Simulation summary

[r2SCAN] TiNi2Ga on AlGaN2(000-1): interfacial energy per unit area (γ_int) = 0.46 J/m^2
[r2SCAN+rVV10] Ru(0001)/β-gallia-structured Ga2O3(010) stack (remark: the interface didn't stay intact; this method failed a lab check: a work of adhesion's change between two substrates): reversible work per unit area to separate the interface into two free surfaces = 2.35 J/m^2, W_adh (upper limit 2 × metal surface energy) = 2.35 J/m^2, θ_c = 106 deg
[a dielectric-dependent hybrid+SOC] Ba0.5Pb0.5TiO3–SrSnO3 heterointerface (substrate: SrSnO3(001)): E_v(Ba0.5Pb0.5TiO3) - E_v(SrSnO3) = 1.415 eV, calculated E_g(Ba0.5Pb0.5TiO3) = 2.640 eV, calculated E_g(SrSnO3) = 4.281 eV
[r2SCAN+rVV10] hexagonal TiSe(10-10)/orthorhombic NiSi(001) junction: work per unit area to separate the interface into two free surfaces = 1.73 J/m^2, shortest nearest-neighbor distance across the interface = 2.39 Å, ΔΦ (TiSe relative to NiSi) = -0.63 eV
[r2SCAN+rVV10] hexagonal YB2(11-20)/monoclinic Cu2SiSe3(010) junction: shortest nearest-neighbor distance across the interface = 1.89 Å, interface dipole potential = -1.46 eV
[r2SCAN] MoTi/a-HfO2 gate stack (remark: a learned potential made the glass; this method failed a lab check: effective work function on HfO₂): WF_eff = 3.686 eV
[r2SCAN+rVV10] Au(001)/ZnO(11−20) stack: interfacial separation = 2.04 Å
[r2SCAN+rVV10] cubic LuMg(110)/bcc Mo(110) junction: work per unit area to separate the interface into two free surfaces = 3.39 J/m^2, shortest nearest-neighbor distance across the interface = 2.79 Å, ΔΦ (LuMg relative to Mo) = -0.72 eV